Calculated properties

At the PBEsol level, Ge4SSe7 (P3m1) shows a calculated band gap E$_{g}$ of 0.00 eV.

According to r2SCAN, anatase hafnium dioxide (remark: doubtful: it includes the strain energy of another functional's geometry) has an energy relative to the fluorite phase of -67.34 meV/atom.

According to PBE, CdZn$_{11}$ (Pmm2) has an average volume per atom of 15.7 Å3/atom.

According to HSE06@PBE, ice VIII (H2O) (I41/amd) has a calculated direct band gap of 7.537 eV. As measured, H2O (ice, P63/mmc) has an optical gap of 7.4 eV (ultraviolet absorption edge).

At the PBE level, ScInGaN3 (P3m1) shows a calculated band gap E$_{g}$ of 0.91 eV.

At the HSE06@PBE level, Sr2GaTaO6 (I4/m) (-1% uniaxial strain along [001]) shows a calculated direct band gap of 6.026 eV.

According to rigid-ion Morse (force field), Ba$_{2}$ZrSnO$_{6}$ (P4/mmm) ((110) plane strained biaxially by +3.6%) has a strain energy E$_{s}$ of 35.74 meV/atom and a direction-averaged in-plane stress σ$_{ip}$ (positive for tension) of 10.15 GPa.

According to PBE, BaCd$_{2}$P$_{2}$ (P$\bar{3}$m1) has a harmonic average of the effective mass of holes over crystal directions of 0.169 m0.

At the optB88-vdW level, orthorhombic ZnSiN2 (Pna21) (+0.5% uniaxial strain along [100]) shows a conduction-band effective mass of 0.33 m0.

At the TPSS level, NbMo (R$\bar{3}$m) (remark: doubtful: it includes the strain energy of another functional's geometry) shows a total-energy difference E − E_P2/m of 351.4 meV/atom.

According to PET-OMat-S (machine-learned potential), LaNdBi$_{2}$ (R$\bar{3}$m) ((0001) plane strained biaxially by -3%) has a strain energy E$_{s}$ of 12.19 meV/atom and a direction-averaged in-plane stress σ$_{ip}$ (positive for tension) of -1.854 GPa.

According to HSE06@PBE, Ba$_{3}$Sn$_{2}$ (P4$_{3}$2$_{1}$2) (-1.5% axial strain in the [001] direction) has a calculated direct band gap of 0.998 eV.